First-principles data

Task: estimate the r²SCAN+rVV10 result for a surface Ru atom (bonded to H and 9 Ru; level with the adsorbate-free surface's top heavy atom; one of 2 alike) beside reacted SiHCl3 (split into Cl2Si (on Ru), H (on Ru) and Cl (on Ru)) on adsorbate-free Ru (0001) facet (adsorbed at a surface density of 0.99 × 10¹⁴ per cm²) (remark: other products may be lower).
Answer: d(Ru–H) 1.94 Å, d_min(Ru–Ru) 2.57 Å and longest Ru–Ru bond length 2.74 Å